Computed values

compound  space group  system  functional  remark  result
amorphous multicomponent oxide with In, Ga and Zn cations in a mole ratio of 4:1:1  -  Zn atom (bonded to 4 O; to 5 O without the defect; 2.38 Å from the defect) at interstitial H (charge -1; as a hydroxyl; nearest metals In at 2.3 Å, Zn at 2.4 Å, In at 2.6 Å, In at 2.7 Å and In at 3.4 Å)  r2SCAN meta-GGA  not checked against measurements; a learned potential made the glass; it may ionize in a larger cell; metals trap two of the electrons, and in HSE06 such forms are almost never as stable as charge +1; includes a lasting rearrangement of the glass; without the cell's charged background, about 0.2 eV higher per unit of positive charge; with the core hole its sign may differ  initial-state Zn 1s core-level binding energy shift relative to the Zn average in the defect-free film 0.65 eV; defect-induced initial-state shift in the Zn 1s binding energy of the same atom 0.13 eV
gaseous Mo(CO)5(PH3)⁻  -  doublet, anion of: pentacarbonyl(phosphine)molybdenum  ωB97X-D3(BJ)  the ion is at best metastable  Hirshfeld partial charge on molybdenum 0.13 e; lowest Hirshfeld charge on any carbonyl ligand -0.23 e; most positive Hirshfeld charge on a single CO ligand -0.20 e; Hirshfeld partial charge on the phosphine ligand -0.01 e; Hirshfeld N_α − N_β for the Mo atom 0.03; lowest CO ligand spin population (Hirshfeld) -0.01
single Mo adatom on Ta(110) with Zr in a quarter of its top layer  -  -  transition-state theory on r2SCAN+rVV10  not checked against measurements; the slab's magnetism may be an artefact; the added element's arrangement is assumed  k_hop per path along the easiest direction (T = 25 °C) 5.7e-11 s⁻¹; k_hop per path along the easiest direction (T = 100 °C) 2.3e-06 s⁻¹; k_hop per path along the easiest direction (T = 250 °C) 0.43 s⁻¹; k_hop per path along the easiest direction (T = 400 °C) 360 s⁻¹
clean Si0.75Ge0.25(001)-2×1, strained to the lattice of Si (−1.0%)  -  reaction C (adatom) + Si (top layer) → C (top layer) + Si (adatom) (an adatom's exchange into the top layer), 2.36 nm² cell  transition-state theory on rev-vdW-DF2//r2SCAN+rVV10  not checked against measurements; one random arrangement of the alloy  log10[k(400 °C)/s⁻¹] 6.3; log10[k(600 °C)/s⁻¹] 7.9; log10[k(800 °C)/s⁻¹] 8.8; log10[k(1000 °C)/s⁻¹] 9.5
the aqueous half-reaction [MnCl2(H2O)4]⁺ + e⁻ ⇌ [MnCl2(H2O)4]  -  -  LC-ωPBE-D3(BJ)/SMD//B3LYP-D4 with no outer waters and a literature proton hydration energy  the same calculation in ωB97M-V/SMD missed its lab check; the method's mean absolute error on like measurements is 0.44 V  standard electrode potential relative to the standard hydrogen electrode (SHE) 1.57 V
V_O with added H near the a-SiO2/a-InGaZnO4 interface  -  1.3 Å into the a-InGaZnO4 from interface 1  r2SCAN meta-GGA  one site in one model; shallow levels aren't counted; the passivant doesn't stay bonded at the defect; includes a wider rearrangement of the stack  stable charge state across the a-InGaZnO4 band gap 3 e
Si(111), with one H on each top Si atom  -  etch step (*Si)3SiH + HF(g) → (*Si)2SiHF + *SiH (HF breaking the Si-Si back bond), 1.15 nm² cell  transition-state theory on ωB97M-V//r2SCAN+rVV10 with a CCSD(T) cluster correction  r2SCAN+rVV10 missed its lab check on barriers  common logarithm of the reaction frequency per free site in s⁻¹ at 25 °C, gas supplied at 1 Torr -31.2; common logarithm of the reaction frequency per free site in s⁻¹ at 250 °C, gas supplied at 1 Torr -16.4; common logarithm of the reaction frequency per free site in s⁻¹ at 600 °C, gas supplied at 1 Torr -8.4
gas-phase dissociation Ru(CO)4(PMe3)⁺ → Ru(CO)4⁺ + PMe3  -  -  ωB97M-V//ωB97X-D3(BJ)  not checked against measurements; far from the other functionals  energy of dissociation at 0 K 2.45 eV
lutetium-doped ZrO2 in the polar Pca2_1 phase, Lu on 6.25% of cation sites with compensating V_O on 1.56% of O sites  -  fully relaxed, single Zr30Lu2O63 SQS  r2SCAN+rVV10  not checked against measurements  mean optical dielectric constant 4.98
Y2Rh3Ge  R-3m  (10-10) top surface, current in that plane and perpendicular to [-12-10], single crystal with fully diffuse surfaces  r2SCAN + a Boltzmann size-effect model  not checked against measurements; its bulk resistivity comes from a calculation that missed its lab check  295 K resistivity of a square nanowire, 5 nm × 5 nm cross-section 27.6 μΩ-cm; 295 K resistivity of a square nanowire, 10 nm × 10 nm cross-section 21.8 μΩ-cm; 295 K resistivity of a square nanowire, 20 nm × 20 nm cross-section 18.9 μΩ-cm
clean (100) surface of MgO  -  surface Mg atom (bonded to 5 O; 2.2 Å below the adsorbate-free surface's top heavy atom) beside intact adsorbed TiCl4, coverage = 0.71/nm2  r2SCAN+rVV10  a bond of the surface opens  shortest Mg-O bond distance 2.03 Å; maximum bond distance r_max(Mg–O) 2.07 Å
Al-terminated θ-CuAl2(001) surface with one F adatom per supercell  -  cell cross-section parallel to the surface: 144 Å²  PBEsol + Boltzmann transport  the same calculation in r2SCAN missed its lab check on pure metals  surface diffuseness 1 − p (0 = fully specular) 0.283; surface-scattering contribution to the resistivity–thickness product per surface, thick-film limit 5.37 μΩ cm nm; diffuse surface scattering cross section per defect 15.9 Å²; surface-defect resistivity increase times thickness, referred to the clean surface, per 1 nm⁻² of defects 3.02 μΩ cm nm
rutile (100) TiO2/SiO2 SL  -  P2/m phase, 5/1 stacking of cation planes, no applied stress, in the undistorted rutile frame  DFT-LDA  the same calculation in PBEsol on the r2SCAN+rVV10 structure missed its lab check  optical dielectric constant ε_opt (E ∥ a) 6.52; ε^∞_bb 6.56; high-frequency relative permittivity parallel to the c axis 8.14
HfZrO4  Pc  Sr on Hf's site next to interstitial H, polar orthorhombic phase, Hf and Zr in alternate (001) planes, charge -1, C1 symmetry, local vibrational mode: the highest of 2, mainly a stretch of O-H  HSE06 at r2SCAN's lattice  -  harmonic wavenumber 3685 cm^-1
1,3-dimethylimidazol-2-ylidene adsorbed on amorphous Al2O3 with 7.2 OH per nm²  -  coverage 0.90 per nm², intact  r2SCAN+rVV10  one small patch, and a learned potential made the glass; the surface is metastable, as it has a lower form  surface distortion energy 1.07 eV; adsorbate contribution to the deformation energy 0.11 eV; interaction energy of the strained adsorbate and surface in the distortion/interaction analysis -3.09 eV; nonlocal dispersion contribution to the adsorption energy -0.39 eV
gaseous NiOCl  -  name: chlorooxonickel  ωB97X-D3(BJ)  -  ω_harm (mode 1 of 4, numbered by increasing wavenumber) 114 cm^-1; ω_harm (mode 2 of 4, numbered by increasing wavenumber) 122 cm^-1; ω_harm (mode 3 of 4, numbered by increasing wavenumber) 355 cm^-1; ω_harm (mode 4 of 4, numbered by increasing wavenumber) 472 cm^-1
gaseous PMe3  -  name: trimethylphosphine  ωB97M-V//ωB97X-D3(BJ)  not checked against measurements  first adiabatic ionization energy 7.79 eV
gas-phase dissociative ionization e⁻ + nPr → C2H4 + CH3⁺ + 2 e⁻  -  parent molecule: propyl radical  ωB97M-V//ωB97X-D3(BJ)  not checked against measurements  0 K thermochemical threshold energy 10.75 eV
2H-molybdenum(IV) telluride  -  Al at an interstitial site  r2SCAN+rVV10  the spin is unsure; a lower state may be missing  no. of unpaired electrons for defect charge +2 1; no. of unpaired electrons for defect charge +1 0.0; μ_Al in the PAW sphere at defect charge state q = +2 0.09 Bohr magnetons
gaseous PH2(CF3)  -  name: (trifluoromethyl)phosphine  ωB97M-V//ωB97X-D3(BJ)  not checked against measurements; the ion is at best metastable  adiabatic electron affinity (EA_a) -0.64 eV; VDE of the anion 1.22 eV
melt-quenched amorphous InGaZnO4 (quench rate 3 K/ps)  -  O atom (bonded to 3 Ga; 2.90 Å from the defect) at an O vacancy holding one H (charge +1; as H on metal; the missing O was bonded to 1 In, 1 Ga and 2 Zn; nearest metals Zn at 1.8 Å, In at 2.2 Å, Zn at 2.3 Å, Zn at 3.0 Å and Ga at 3.1 Å)  r2SCAN meta-GGA  such values missed their lab check; a learned potential made the glass  C_Q(¹⁷O) 5.06 MHz; η_Q 0.65
zinc-blende SiGe  F-43m  Br migration by the interstitial mechanism, an ordered alloy, path: the lowest for long-range travel, charge +1  HSE06 hybrid DFT  a rival form or path lies close; an unconfirmed saddle; not checked against measurements  lowest eigenvalue of the saddle-point elastic dipole tensor relative to the orientation-averaged ground state (positive for lattice expansion) -3.7 eV; intermediate principal value of the saddle-point elastic dipole tensor relative to the orientation-averaged ground state (positive = expansive) 0.3 eV; highest principal value of the activation elastic dipole tensor (saddle point minus orientation-averaged ground state, positive for expansion) 9.4 eV
adlayer of Cp on Pt(111)  -  1.29 nm² of surface per periodic cell  RPBE//rev-vdW-DF2  not checked against measurements; at best metastable in rev-vdW-DF2; a forced packing, past saturation  mean energy of formation per adsorbate from CH4(g) and H2(g) at 3.9 per nm² 7.22 eV
gaseous AsOCl  -  name: chlorooxoarsenic  binary-encounter-Bethe (BEB) theory on Hartree-Fock orbitals with an ωB97M-V threshold  not checked against measurements  total electron ionization cross section at 12 eV 0.108 Å²; total electron ionization cross section at 15 eV 0.801 Å²; total electron ionization cross section at 20 eV 2.53 Å²; total electron ionization cross section at 30 eV 4.97 Å²; total electron ionization cross section at 50 eV 7.04 Å²; total electron ionization cross section at 70 eV 7.53 Å²